Computed values

crystal; space group; system; theory; remark; result
monoclinic HfO2; P21/c; P on O's site, on the O site with 3 Hf neighbours at a mean 2.08 Å, net spin 0 μB at charge +3 and 1 μB at charge +2, in a metastable form at charge +3; HSE; "it has rearranged away from the named sites; one charge is never the lowest (negative U); the host also self-traps holes; such energies were too low in their lab check"; "vertical luminescence energy for valence-band hole capture, initial defect charge +2 0.96 eV; vertical photoionization energy for hole emission from charge state +3 4.53 eV"
Ge–O bond cleavage in GeCl(OH)2-OGeH3 (a cluster model of GeO2) by OH⁻ in aqueous solution; -; 3 additional explicit water molecules, 1 M etchant, associative mechanism; ωB97M-V/C-PCM//B3LYP-D4; this method missed its lab check; relative free energy of the product complex (PC) at 25 °C, with the sum of the isolated reactants set to zero -57.3 kJ/mol
NiCl2(10-14) slab; -; reaction Ni(Me2amd)* + Cl* + H(Me2amd)(g) → Ni(Me2amd)2* + HCl(g) (Me2amd = N,N'-dimethylacetamidinate) at a top Ni atom (originally bonded to 5 Cl), surface area of 1.44 nm² per cell; r²SCAN+rVV10; not checked against measurements; reaction energy of ligand uptake 0.29 eV
gas-phase dissociation IrCp(NH3) → Ir(NH3) + Cp; -; -; r²SCAN-D4//ωB97X-D3(BJ); not checked against measurements; dissociation energy at 0 K 3.62 eV
wurtzite gallium nitride; -; As(N)-P(N) pair, net charge +2 e; r²SCAN; such values missed their lab check; "initial-state EB(defective) − EB(pristine) for N 1s, averaged over 2 atoms 2.9 Å from the defect center 0.55 eV; initial-state EB(defective) − EB(pristine) for N 1s, averaged over 2 atoms 3.1 Å from the defect center 0.92 eV; ΔEB(N 1s) w.r.t. perfect bulk (initial-state approx., 1 atom, 3.5 Å from defect center) 0.62 eV; ΔEB(N 1s) w.r.t. perfect bulk (initial-state approx., 1 atom, 3.6 Å from defect center) 0.60 eV; ΔEB(N 1s) w.r.t. perfect bulk (initial-state approx., 1 atom, 3.7 Å from defect center) 0.71 eV; ΔEB(N 1s) w.r.t. perfect bulk (initial-state approx., 1 atom, 4.7 Å from defect center) 0.97 eV"
zinc-blende Si0.5Ge0.5; F-43m, No. 216; Sn(Ge)-F(i) pair, +1 charge state in the ordered alloy; r²SCAN; "such values missed their lab check; one k-point can split like atoms by about 0.3 eV; the frozen core may make Si's shifts 10 to 20% too large"; "ΔEB(Si 2p) w.r.t. perfect bulk (initial-state approx., 1 atom, 2.6 Å from defect center) 0.16 eV; ΔEB(Si 2p) w.r.t. perfect bulk (initial-state approx., 1 atom, 2.7 Å from defect center) 1.07 eV; ΔEB(Si 2p) w.r.t. perfect bulk (initial-state approx., 1 atom, 2.8 Å from defect center) 0.18 eV; ΔEB(Si 2p) w.r.t. perfect bulk (initial-state approx., 1 atom, 2.9 Å from defect center) 0.20 eV; ΔEB(Si 2p) w.r.t. perfect bulk (initial-state approx., 1 atom, 4.3 Å from defect center) 0.30 eV; ΔEB(Si 2p) w.r.t. perfect bulk (initial-state approx., 1 atom, 4.4 Å from defect center) 0.30 eV"
Ir; Fm-3m; under a constant hydrostatic tension of 2 GPa, in tension along [111], other stresses relaxed, stress and strain counted from the hydrostatic state; r²SCAN; -; lowest normal-mode frequency of a small supercell at tensile strain ε = 5% (centre-of-mass translations omitted, negative for an unstable mode) 2.05 THz
HfZrO4; Pc; F on O's site next to N on O's site, polar orthorhombic phase, Hf and Zr in alternate (001) planes, charge +2, at a 3-fold site of O, C1 symmetry, local vibrational mode: the only one; r²SCAN; "the structure may be metastable in r2SCAN; may lie within the host's longitudinal optical band"; "fractional contribution of the defect's nitrogen atom to the kinetic energy of the mode 0.40; fraction of the mode's kinetic energy on one O atom 1.55 Å from the defect N atom 0.30"
B-tantala; -; Pt(Ta) defect, μi = μi(pure element) for every species; r²SCAN with HSE06 band edges; not checked against measurements; "E_form (EF at midgap) 9.45 eV; most stable charge state with the Fermi level at midgap -1 e"
CH3OH(ads) on Co(0001); -; -; detailed balance with unit sticking on rev-vdW-DF2; this method missed its lab check on binding energies; "desorption rate constant at 200 °C, log10(k/s⁻¹) 10.5; desorption rate constant at 300 °C, log10(k/s⁻¹) 11.3; desorption rate constant at 400 °C, log10(k/s⁻¹) 11.9"
clean α-Al2O3(0001) slab; -; "surface Al atom (bonded to 3 O, and to I of the adsorbate; 0.4 Å above the adsorbate-free surface's top heavy atom; one of 3 alike) beside intact adsorbed HfI4, surface coverage 0.73 nm⁻²"; r²SCAN ΔSCF on r²SCAN+rVV10 geometries; "its lab check passed, but had no case like this; at best metastable, as a reacted form is lower"; "Al 2p3/2 core-level shift with respect to the substrate line 0.17 eV; initial-state part of BE(Al 2p3/2) − BE(substrate Al 2p3/2) 0.23 eV; ΔBE_final(Al 2p3/2) vs. substrate peak -0.06 eV"
gaseous Zn(NHtBu)2⁺; -; doublet, cation of: bis(tert-butylamido)zinc; ωB97X-D3(BJ); -; "shortest center-to-ligand Zn-N distance 1.772 Å; maximum Zn–N distance (central atom to ligand) 1.886 Å; N–Zn–N angle 174 °"
the reaction Si3H8* + Cl* → SiH3SiH2SiH2* + HCl* on Mo/Si-terminated tetragonal MoSi2(110); -; -; harmonic transition-state theory on rev-vdW-DF2; "this method missed its lab check on barriers; a bond is so stretched that an adsorbate may be little more than its pieces"; log₁₀(k_−1/s⁻¹), reverse step, per site with θ = 1 for each reacting adsorbate, T = 300 °C 12.1
homogeneous gas reaction in which RhCl3 and AlI3 swap ligands to yield RhCl2I and AlClI2; -; -; collision theory for hard spheres 5 Å across; "not checked against measurements; no saddle was found, and the real rate may be far lower; needs a change of spin, so may be far slower; the pair may be trapped as a complex"; "upper-bound log10 k_inf (singlet pathway, T = 100 °C, k_inf in cm3 molecule-1 s-1) -9.7; upper-bound log10 k_inf (singlet pathway, T = 200 °C, k_inf in cm3 molecule-1 s-1) -9.7; upper-bound log10 k_inf (singlet pathway, T = 300 °C, k_inf in cm3 molecule-1 s-1) -9.6; upper-bound log10 k_inf (singlet pathway, T = 400 °C, k_inf in cm3 molecule-1 s-1) -9.6"
diamond cubic silicon; Fd-3m, No. 227; Y(i) defect, charge 0, spin 3/2, about Td symmetry, nucleus: Y with 10 Si at 2.56 to 2.84 Å, part of the defect and with the most spin; HSE; "hardly checked against measurements for such a metal; the ground state is unsure; probably depends on the cell's size; the orbital term is left out, and may be large; the isotropic part lacks core polarization"; "⁸⁹Y HFC principal value (smallest in magnitude) 0.62 MHz; yttrium-89 principal hyperfine coupling of intermediate magnitude 0.62 MHz; ⁸⁹Y principal hyperfine coupling constant (largest in magnitude) 0.62 MHz"
Cu_n cluster (n = 5) adsorbed on a 1T-phase HfS2 monolayer; -; lowest-energy non-flat-lying structure; r²SCAN+rVV10; -; "shortest Cu-Cu distance in the cluster 2.33 Å; d_min(S_surf) 2.20 Å; Bader charge transfer from the cluster to the support (positive when the cluster loses electrons) 1.53 e; net Hirshfeld spin moment of the cluster 0.0 μB; cluster adhesion energy referenced to the unrelaxed gas-phase cluster in its supported shape (positive means bound) 6.75 eV"
a-SiOₓ (x = 1.75, Si40O70 model); -; one H2 molecule, at rest in the deepest energy well of a single cell, centered 3.08 Å from the closest atom of the undisturbed matrix, with a closest contact of 2.73 Å between H and O; r²SCAN+rVV10; the glass is a bond-switching model; "total Bader charge of the molecule 0.00 e; molecular bond length d 0.746 Å; largest atomic displacement u_max (glass atoms only) 0.07 Å; glass deformation energy E_def 0.00 eV"
gaseous SnCl4(OH2)⁺; -; doublet, cation of: aquatetrachlorotin; ωB97X-D3(BJ); -; "shortest center-to-ligand Sn-Cl distance 2.245 Å; maximum Sn–Cl distance (central atom to ligand) 2.462 Å; Sn–O interatomic distance 2.227 Å; smallest angle subtended at tin by two bonded chlorine atoms 67 °; widest Cl–Sn–Cl angle 124 °; θ_min(Cl–Sn–O) 88 °"
a-SiO2 with an OH site density of 4.1 sites/nm²; -; inhibitor layer of (dimethylamino)trimethylsilane (bound by SiMe3(NMe2) + H* → SiC3H9* + C2H7N), A = 1.45 nm² per cell; optB88-vdW//r²SCAN+rVV10; "r2SCAN+rVV10 missed its lab check on layers' densities and losses; one patch of a glass that a learned potential made; the slab has a lower form"; maximum coverage before sites run out or added molecules gain over 0.5 eV less than the first 2.8 molecules per nm²
cubic titanium nitride; Fm-3m, No. 225; Ni solute, chemical potentials bounded by the elemental phases or spontaneous vacancy formation, competing compounds not considered; optB86b-vdW on r²SCAN geometries; the same calculation in r2SCAN missed its lab check; "equilibrium Ea for N-vacancy-assisted diffusion from the ground-state site, Ti-rich 2.75 eV; activation energy for N-vacancy-mediated diffusion at equilibrium under N-rich conditions, referenced to the most stable site 8.85 eV"
low-density a-InGaZnO4 (ρ = 5.53 g/cm³); -; O atom (bonded to 2 Ga and 1 Zn at 1.84 to 2.05 Å), sample 4, generated by quenching, no defect introduced; HSE06 on r²SCAN geometries; "such values missed their lab check; a learned potential made the glass"; electric quadrupole coupling constant C_Q of the O-17 nucleus 4.93 MHz
CH3CH2C(O)CHCHCHCH* + O* -> CH3CH2C(O)CHCHCHC* + OH* on Ru (0001); -; -; RPBE//rev-vdW-DF2; -; activation energy relative to the separately adsorbed reactants 1.54 eV
amorphous Ga2O3; -; O atom (of those within 4 Å) whose 1s level changes most at an O vacancy (charge +2); r²SCAN with half a core hole; "such values missed their lab check; a learned potential made the glass; some sites aren't minima in HSE06; some sites include a lasting rearrangement of the glass"; "shift of the intensity-weighted mean energy of the oxygen K-edge absorption from the same atom's defect-free value, averaged across 16 sites -0.13 eV; defect-induced shift of the O K-edge XAS centroid for the same atom (lowest of 16 sites) -0.50 eV; shift of the intensity-weighted mean energy of the oxygen K-edge absorption from the same atom's defect-free value, maximum over 16 sites 0.65 eV; O K-edge NEXAFS centroid shift scatter (1σ, N = 16 sites) 0.33 eV"
CuAl; C2/m; randomly placed Cu atoms on Al sites, 12.0 per 100 lattice sites, or 24% of the Al sites; GGA-PBEsol; a cell changed shape, which a film might not allow; "ρ 6.25 g/cm^3; ΔV/V0 vs. the defect-free crystal with equal site count (uncertainty ≥ 0.5 percentage points) -3.2 %"